Simulation summary

When an ordered monolayer of the phosphonic acid C4H11O3P (R-PO(OH)2 → RPO3H* + ½ H2, R = butyl) on clean Re(0001) (5.08 molecules per nm², 1 per cell) is calculated with rev-vdW-DF2 (remark: this kind of calculation missed its lab check; such changes were mostly too negative), the change in work function on coating is -2.78 eV.

When an ordered monolayer of the carboxylic acid C13H10O2 (R-COOH → RCOO* + ½ H2, R = biphenyl-4-yl) on clean Au(111) (4.58 molecules per nm², 2 per cell) is calculated with rev-vdW-DF2 (remark: this kind of calculation missed its lab check; such changes were mostly too negative; without the herringbone reconstruction), the change in work function on coating is -1.17 eV.

When an ordered monolayer of the amine C12H27N (R-NH2 → RNH2*, R = dodecyl) on clean RuAl(110) surface (5.32 molecules per nm², 2 per cell) is calculated with r2SCAN+rVV10 on rev-vdW-DF2 geometries (remark: this kind of calculation missed its lab check; r2SCAN+rVV10's magnetism here may be an artefact; such changes were mostly too negative; its size may be too small, as electrons may leak into the layer), the change in work function on coating is -3.27 eV.

We ran rev-vdW-DF2 on an ordered monolayer of the thiol C11H25NS (R-SH → RS* + H*, R = 11-aminoundecyl, H* on a surface anion) on clean AlN(10-10) surface (2.59 molecules per nm², 2 per cell) (remark: this kind of calculation missed its lab check; such changes were mostly too negative) and found that its change in work function on coating (the step in the vacuum level, with no band bending) is -1.44 eV.

We ran BEEF-vdW on rev-vdW-DF2 geometries on an ordered monolayer of the thiol C12H23F3S (R-SH → RS* + ½ H2, R = 12,12,12-trifluorododecyl) on clean TiN(100) surface (4.48 molecules per nm², 2 per cell) (remark: this kind of calculation missed its lab check; such changes were mostly too negative) and found that its change in work function on coating is 2.91 eV.

When an ordered monolayer of the sulfonic acid C12H26O3S (R-SO3H → RSO3* + H*, R = dodecyl, H* on a surface anion) on clean GaN(10-10) surface (3.04 molecules per nm², 1 per cell) is calculated with r2SCAN+rVV10 on rev-vdW-DF2 geometries (remark: this kind of calculation missed its lab check; such changes were mostly too negative), the change in work function on coating (the step in the vacuum level, with no band bending) is -0.33 eV.

When an ordered monolayer of the phosphonic acid C6H2F5O3P (R-PO(OH)2 → RPO3H* + H*, R = pentafluorophenyl, H* on a surface anion) on bare (001) surface of the monoclinic polymorph of HfO2 (2.53 molecules per nm², 2 per cell) is calculated with r2SCAN+rVV10 on rev-vdW-DF2 geometries (remark: this kind of calculation missed its lab check; such changes were mostly too negative; the surface may rebuild to a lower form; protons moved, so the layer isn't quite the equation's product; includes a rearrangement of the surface), the change in work function on coating (the step in the vacuum level, with no band bending) is -1.05 eV.

When an ordered monolayer of the alcohol C18H38O (R-OH → RO* + ½ H2, R = octadecyl) on bare Al(111) (4.84 molecules per nm², 1 per cell) is calculated with optB88-vdW on rev-vdW-DF2 geometries (remark: this kind of calculation missed its lab check; such changes were mostly too negative; noisy by about 0.05 eV; a thicker slab binds a little more weakly), the change in work function on coating is -1.65 eV.

We ran r2SCAN+rVV10 on rev-vdW-DF2 geometries on an ordered monolayer of C6H6O (R-OH → RO* + H*, R = phenyl, H* on a surface anion) on bare (101) surface of anatase TiO2 (2.58 molecules per nm², 1 per cell) (remark: this kind of calculation missed its lab check; such changes were mostly too negative) and found that its change in work function on coating (the step in the vacuum level, with no band bending) is -0.91 eV.

We ran r2SCAN+rVV10 on rev-vdW-DF2 geometries on an ordered monolayer of the silanetriol C11H24O3Si (O-H* + R-Si(OH)3 → O-Si(OH)2R* + H2O, R = undec-10-enyl) on 4H-polytype SiC(0001) with every topmost Si atom bearing one OH (4.07 molecules per nm², 1 per cell) (remark: this kind of calculation missed its lab check; on the hexagonally stacked one of this polytype's two terraces; such changes were mostly too negative; the silanes aren't cross-linked; the uncoated slab has two close forms, which differ in work function) and found that its change in work function on coating (the step in the vacuum level, with no band bending) is 1.28 eV.

When an ordered monolayer of the alkene C10H20 (Si-H* + R-CH=CH2 → Si-CH2CH2R*, R = octyl) on H-passivated Si(110) surface with one H per top-layer Si (4.79 molecules per nm², 2 per cell) is calculated with optB88-vdW on rev-vdW-DF2 geometries (remark: this kind of calculation missed its lab check; such changes were mostly too negative), the change in work function on coating (the step in the vacuum level, with no band bending) is -0.74 eV.

We ran BEEF-vdW on rev-vdW-DF2 geometries on an ordered monolayer of the alkene C20H40 (C-H* + R-CH=CH2 → C-CH2CH2R*, R = octadecyl) on H-covered diamond(111) with one H per top C site (5.21 molecules per nm², 2 per cell) (remark: this kind of calculation missed its lab check; such changes were mostly too negative) and found that its change in work function on coating (the step in the vacuum level, with no band bending) is -0.43 eV.

When an ordered monolayer of the carboxylic acid C5H10O2 (R-COOH → RCOO* + ½ H2, R = butyl) on clean Cu(110) (3.72 molecules per nm², 1 per cell) is calculated with BEEF-vdW on rev-vdW-DF2 geometries (remark: this kind of calculation missed its lab check; such changes were mostly too negative; a thicker slab binds a little more weakly), the change in work function on coating is -0.14 eV.

We ran rev-vdW-DF2 on an ordered monolayer of the alcohol C12H26O (R-OH → RO* + H*, R = dodecyl, H* on a surface anion) on clean MgO(100) surface (3.79 molecules per nm², 1 per cell) (remark: this kind of calculation missed its lab check; such changes were mostly too negative; protons moved, so the layer isn't quite the equation's product) and found that its change in work function on coating (the step in the vacuum level, with no band bending) is -0.50 eV.

We ran r2SCAN+rVV10 on rev-vdW-DF2 geometries on an ordered monolayer of the phosphonic acid C12H11O3P (R-PO(OH)2 → RPO3H* + H*, R = biphenyl-4-yl, H* on a surface anion) on adsorbate-free rutile-type SnO2(110) (2.33 molecules per nm², 1 per cell) (remark: this kind of calculation missed its lab check; sensitive to the slab's thickness; such changes were mostly too negative; protons moved, so the layer isn't quite the equation's product; may be far off, as the layer closes the slab's gap) and found that its change in work function on coating (the step in the vacuum level, with no band bending) is -0.67 eV.

When an ordered monolayer of the phosphonic acid C11H26NO3P (R-PO(OH)2 → RPO3H* + H*, R = 11-aminoundecyl, H* on a surface anion) on bare ZnO(10-10) in the wurtzite structure (2.98 molecules per nm², 1 per cell) is calculated with r2SCAN+rVV10 on rev-vdW-DF2 geometries (remark: this kind of calculation missed its lab check; such changes were mostly too negative), the change in work function on coating (the step in the vacuum level, with no band bending) is -1.31 eV.

When an ordered monolayer of the phosphonic acid C4H11O3P (R-PO(OH)2 → RPO3H* + H*, R = butyl, H* on a surface anion) on bare α-Al2O3(1-102) (2.74 molecules per nm², 2 per cell) is calculated with BEEF-vdW on rev-vdW-DF2 geometries (remark: this kind of calculation missed its lab check; such changes were mostly too negative; protons moved, so the layer isn't quite the equation's product), the change in work function on coating (the step in the vacuum level, with no band bending) is -0.40 eV.

When an ordered monolayer of the carboxylic acid C13H10O2 (R-COOH → RCOO* + ½ H2, R = biphenyl-4-yl) on clean Pt(111) (3.75 molecules per nm², 1 per cell) is calculated with rev-vdW-DF2 (remark: this kind of calculation missed its lab check; such changes were mostly too negative), the change in work function on coating is -1.98 eV.

We ran r2SCAN+rVV10 on rev-vdW-DF2 geometries on an ordered monolayer of the carboxylic acid C19H38O2 (R-COOH → RCOO* + ½ H2, R = octadecyl) on bare CoSi2(111), ending in a Si-Co-Si trilayer (5.47 molecules per nm², 2 per cell) (remark: this kind of calculation missed its lab check; such changes were mostly too negative) and found that its change in work function on coating is -1.89 eV.

We ran BEEF-vdW on rev-vdW-DF2 geometries on an ordered monolayer of the amine C10H6F17N (R-NH2 → RNH2*, R = 1H,1H,2H,2H-perfluorodecyl) on adsorbate-free rutile-type GeO2(110) (3.74 molecules per nm², 2 per cell) (remark: this kind of calculation missed its lab check; sensitive to the slab's thickness; such changes were mostly too negative) and found that its change in work function on coating (the step in the vacuum level, with no band bending) is -1.85 eV.

When an ordered monolayer of the phosphonic acid C4H11O3P (R-PO(OH)2 → RPO3* + H2, R = butyl) on bare NiAl(110) (3.46 molecules per nm², 2 per cell) is calculated with rev-vdW-DF2 (remark: this kind of calculation missed its lab check; such changes were mostly too negative; the molecules pull a cation off the surface, and may etch it), the change in work function on coating is -1.74 eV.

When an ordered monolayer of the thiol C12H26S (R-SH → RS* + ½ H2, R = dodecyl) on clean Ru(10-10) (3.49 molecules per nm², 2 per cell) is calculated with r2SCAN+rVV10 on rev-vdW-DF2 geometries (remark: this kind of calculation missed its lab check; such changes were mostly too negative), the change in work function on coating is -1.37 eV.

When an ordered monolayer of the carboxylic acid C12H22O2 (R-COOH → RCOO* + ½ H2, R = undec-10-enyl) on clean Ta(110) (3.72 molecules per nm², 2 per cell) is calculated with optB88-vdW on rev-vdW-DF2 geometries (remark: this kind of calculation missed its lab check; such changes were mostly too negative; noisy by about 0.05 eV; a carboxylate has bent over, and binds through its carbon too), the change in work function on coating is -1.06 eV.

We ran BEEF-vdW on rev-vdW-DF2 geometries on an ordered monolayer of the carboxylic acid C11H5F17O2 (R-COOH → RCOO* + ½ H2, R = 1H,1H,2H,2H-perfluorodecyl) on bare Pd(111) (3.81 molecules per nm², 1 per cell) (remark: this kind of calculation missed its lab check; r2SCAN+rVV10's magnetism here may be an artefact; such changes were mostly too negative) and found that its change in work function on coating is 1.06 eV.

We ran optB88-vdW on rev-vdW-DF2 geometries on an ordered monolayer of the thiol C6H6S (R-SH → RS* + H*, R = phenyl, H* on a surface anion) on bare monoclinic ZrO2(001) (2.48 molecules per nm², 2 per cell) (remark: this kind of calculation missed its lab check; such changes were mostly too negative; the surface may rebuild to a lower form) and found that its change in work function on coating (the step in the vacuum level, with no band bending) is -0.74 eV.

When an ordered monolayer of the amine C12H27N (R-NH2 → RNH2*, R = dodecyl) on clean Ag(111) (3.97 molecules per nm², 2 per cell) is calculated with r2SCAN+rVV10 on rev-vdW-DF2 geometries (remark: this kind of calculation missed its lab check; such changes were mostly too negative), the change in work function on coating is -2.14 eV.

When an ordered monolayer of the sulfonic acid C6H6O3S (R-SO3H → RSO3* + ½ H2, R = phenyl) on clean Rh(111) (3.22 molecules per nm², 1 per cell) is calculated with rev-vdW-DF2 (remark: this kind of calculation missed its lab check; such changes were mostly too negative), the change in work function on coating is -2.50 eV.

When an ordered monolayer of the carboxylic acid C9H18O2 (R-COOH → RCOO* + ½ H2, R = octyl) on bare θ-TaN(0001), Ta termination (5.38 molecules per nm², 2 per cell) is calculated with optB88-vdW on rev-vdW-DF2 geometries (remark: this kind of calculation missed its lab check; such changes were mostly too negative; noisy by about 0.05 eV; a carboxylate has bent over, and binds through its carbon too), the change in work function on coating is -1.64 eV.

We ran r2SCAN+rVV10 on rev-vdW-DF2 geometries on an ordered monolayer of the thiol C4H10S (R-SH → RS* + ½ H2, R = butyl) on clean TiC(100) surface (3.57 molecules per nm², 1 per cell) (remark: this kind of calculation missed its lab check; such changes were mostly too negative) and found that its change in work function on coating is -1.85 eV.

We ran optB88-vdW on rev-vdW-DF2 geometries on an ordered monolayer of the carboxylic acid C13H26O2 (R-COOH → RCOO* + H*, R = dodecyl, H* on a surface anion) on clean RuO2(110) surface (3.4 molecules per nm², 2 per cell) (remark: this kind of calculation missed its lab check; r2SCAN+rVV10's magnetism here may be an artefact; such changes were mostly too negative; noisy by about 0.05 eV; without spin, though the layer may be magnetic) and found that its change in work function on coating is -0.84 eV.

We ran optB88-vdW on rev-vdW-DF2 geometries on an ordered monolayer of the phosphonic acid C12H24F3O3P (R-PO(OH)2 → RPO3H* + ½ H2, R = 12,12,12-trifluorododecyl) on clean Co(0001) (3.81 molecules per nm², 1 per cell) (remark: this kind of calculation missed its lab check; such changes were mostly too negative; noisy by about 0.05 eV) and found that its change in work function on coating is -0.12 eV.